We ran HSE on MnMoP2 (P63/mmc) and found that its density of states within about 0.2 eV of the Fermi level is 0.380 states/eV per atom and its largest spin moment on one atom is 3.458 μB.
We ran WC on UAs (Pm-3m) and found that its density of states within about 0.2 eV of the Fermi level is 2.314 states/eV per atom, its mean Fermi velocity is 1.408 10⁵ m/s, its spin polarisation near the Fermi level is 80.15 % and its largest spin moment on one atom is 2.047 μB. Measurements on UAs (phase not stated) find an ordered moment of 2.2 μB (for U, 4.2 K, +--+ antiferromagnetic structure, neutron diffraction).